Calculated properties

| formula | case | method | remark | quadrupole coupling C_Q of ¹⁷O [MHz] |
|---|---|---|---|---|
| amorphous InGaZnO4 | O atom (bonded to 2 In and 1 Zn; 2.59 Å from the defect) at interstitial H (charge -1; as H on metal; nearest metals Zn at 1.6 Å, In at 2.0 Å, Zn at 2.5 Å, Zn at 2.5 Å and Ga at 3.0 Å) | LAK on r²SCAN geometries | such values missed their lab check; a learned potential made the glass; usually not the lowest form at this charge | 4.17 |